Compound & Space group & Functional & Remark & Result \\
\hline
Lu2Ni2Al & Immm & HSE06 & not checked against measurements & ballistic conductance per unit area across the (111) plane 0.585 ×10¹⁵ S/m²; orientation-averaged ballistic conductance per unit area 0.538 ×10¹⁵ S/m² \\
monoclinic CoGe & No. 12 & r²SCAN & not checked against measurements & ballistic conductance per unit area across the (111) plane 0.799 ×10¹⁵ S/m²; orientation-averaged ballistic conductance per unit area 0.624 ×10¹⁵ S/m² \\
YCoSi2 & No. 63 & r2SCAN+SOC & not checked against measurements & ballistic conductance per unit area across the (111) plane 0.685 ×10¹⁵ S/m²; orientation-averaged ballistic conductance per unit area 0.586 ×10¹⁵ S/m² \\
MoCo2B4 & No. 71 & PBEsol & not checked against measurements & ballistic conductance per unit area across the (001) plane 0.396 ×10¹⁵ S/m²; ballistic conductance per unit area across the (100) plane 0.524 ×10¹⁵ S/m²; ballistic conductance per unit area across the (010) plane 0.594 ×10¹⁵ S/m²; ballistic conductance per unit area across the (110) plane 0.577 ×10¹⁵ S/m²; ballistic conductance per unit area across the (101) plane 0.520 ×10¹⁵ S/m²; ballistic conductance per unit area across the (011) plane 0.584 ×10¹⁵ S/m² \\